According to PBEsol, BeMg3SSeTe2 in Cm, monoclinic has a mean electronic relative permittivity of 5.768 and a long-wavelength refractive index (mean over directions) of 2.402.

According to r2SCAN+D3(BJ), AsIn2PSe8 in P1, triclinic (remark: doubtful) has a mean electronic relative permittivity of 6.844 and a long-wavelength refractive index (mean over directions) of 2.616.

At the LDA level, BHf3N2 in Immm, orthorhombic (under biaxial strain of -1.5% in the (001) plane) shows a density of states within about 0.2 eV of the Fermi level of 0.247 states/eV per atom.

At the HSE06 level, OPdRb2Se in Imm2, orthorhombic (+1.8% shear, axes [010] and [001]) shows a theoretical band gap of 2.23 eV.

According to mBEEF, MgPt2ScY in I-4m2, tetragonal (remark: doubtful: it includes the strain energy of another functional's geometry) has a formation energy of -1.05 eV per atom.

According to PBEsol, Fe9Ge in C2/m, monoclinic (pressure: 5 GPa) has a density of states within about 0.2 eV of the Fermi level of 0.939 states/eV per atom, a spin polarisation near the Fermi level of 2.10 % and a largest spin moment on one atom of 2.294 μB.

At the r²SCAN level, AsInO8SbY in I-4m2, tetragonal (remark: without LO-TO splitting) shows a highest zone-center phonon frequency of 892 cm⁻¹.

According to r²SCAN, MgZn3S3Se in R3m (remark: without LO-TO splitting) has a highest zone-center phonon frequency of 382 cm⁻¹.